Computed values

orthorhombic Ga3Al4Sb7 in Imm2, orthorhombic / r2SCAN / bulk modulus B0 55 GPa
triclinic Ca9In2O12 in P1, triclinic / r2SCAN / bulk modulus B0 95 GPa
rhombohedral CuAlF6 in R-3, rhombohedral / r2SCAN+rVV10 / bulk modulus B0 64 GPa
monoclinic Tb2PtSn in P21/m, monoclinic / r2SCAN / bulk modulus B0 81 GPa
hexagonal BeCN2 in P63cm, hexagonal / r2SCAN / bulk modulus B0 201 GPa
Ba8In5Ta5O27 in P-3m1 / r2SCAN / bulk modulus B0 162 GPa
tetragonal K3SiF7 in P4/mbm, tetragonal / r2SCAN / bulk modulus B0 36 GPa
tetragonal LiCaMgInTe4 in I-4, tetragonal / r2SCAN+rVV10 / bulk modulus B0 29 GPa
cubic silicon diselenide in I-43m, cubic / r2SCAN / bulk modulus B0 18 GPa
W2Co3Ru3 in P-6m2 / r2SCAN / bulk modulus B0 267 GPa
rhombohedral Sr3LuInO6 in R-3c, rhombohedral / r2SCAN / bulk modulus B0 101 GPa
hexagonal bismuth orthoborate in P63, hexagonal / r2SCAN / bulk modulus B0 67 GPa
AsTe2 in C2 / r2SCAN+D4 / bulk modulus B0 16 GPa
HfZrO4 in P21/c / r2SCAN / bulk modulus B0 215 GPa
tetragonal CsIrPtSi2 in I-4m2, tetragonal / r2SCAN / bulk modulus B0 51 GPa
Pt3Au in R-3m / r2SCAN / bulk modulus B0 238 GPa
rhombohedral Pd2Te3 in R-3, rhombohedral / r2SCAN / bulk modulus B0 58 GPa
Co4Ge3As in Pm / r2SCAN / bulk modulus B0 156 GPa
trigonal CsBa6HfRu4O18 in P-3m1, trigonal / r2SCAN+rVV10 / bulk modulus B0 72 GPa
rhombohedral TlHg3TiTa3O14 in R-3m, rhombohedral / r2SCAN+rVV10 / bulk modulus B0 180 GPa
rhombohedral Sc6V7C12 in R-3, rhombohedral / r2SCAN / bulk modulus B0 218 GPa
cubic Pd6GaO8 in Fm-3m, cubic / r2SCAN / bulk modulus B0 164 GPa
orthorhombic FeCrO(PO4) in Pnma, orthorhombic / r2SCAN+U / bulk modulus B0 156 GPa
rhombohedral bismuth antimonide in R3m, rhombohedral / r2SCAN+rVV10 / bulk modulus B0 38 GPa
monoclinic Ir3PtSn4 in P21/c, monoclinic / r2SCAN / bulk modulus B0 165 GPa
rhombohedral Ir4Ge3Sb6Se3 in R-3, rhombohedral / r2SCAN+rVV10 / bulk modulus B0 104 GPa
GeSiO4 in P21 / r2SCAN / bulk modulus B0 18 GPa
Na2MgAlGe2 in P-4m2 / r2SCAN / bulk modulus B0 37 GPa
tetragonal K2PbHgS4 in I-42m, tetragonal / r2SCAN+rVV10 / bulk modulus B0 28 GPa
trigonal Ac3Ge2C12 in P-3m1, trigonal / r2SCAN+rVV10 / bulk modulus B0 113 GPa
monoclinic HfTaSi2 in P21/m, monoclinic / r2SCAN / bulk modulus B0 184 GPa
hexagonal YInTe2 in P63/mmc, hexagonal / r2SCAN+rVV10 / bulk modulus B0 34 GPa